r2SCAN predicts that the (001) surface of VP4 (C2/c) (ending in 2 P over V, from the bulk band edges) has an ionization energy of 5.22 eV.

r2SCAN gives the (100) Cu₂PtZn surface (No. 123) (outermost layer a half layer of CuZn, subsurface PtCu) a surface energy of 1.94 J/m2.

r2SCAN+rVV10 gives a random alloy of Sr3Si0.875Ge0.125O (Pnma) a formation energy of -1.54 eV/atom.

r2SCAN with HSE06 band edges predicts that an oxygen-for-selenium substitution in GePtSe (No. 29) (at the chemical potential limit most favorable to the defect) has a formation energy with Fermi level at valence band top (charge 0) of 1.56 eV.